DFT results

Ca(OH)$_2$-II was studied in r2SCAN, where its c-axis hole effective mass equals 0.88 m0, its hole mass along the b-axis equals 21 m0 and its hole effective mass perpendicular to the bc plane equals 32 m0.
Ca2YPt4Ge3 in P-4m2 was studied in r2SCAN, where its electronic density of states N(E$_F$) with SO coupling equals 0.47 per eV per atom.
Within r2SCAN, Ag$_3$Au$_8$In$_2$ in Cmmm, no. 65 is found to have a Re ε$_r$ at 633 nm wavelength of -17 and an ε$_2$ at 633 nm of 11.
Within r2SCAN, InF2 in C2/m is found to have an effective mass of holes at 3° to the a-axis of 2.0 m0, a hole mass along the b-axis of 2.2 m0 and an effective hole mass along a direction tilted 3° from the normal to the a–b plane of 11 m0.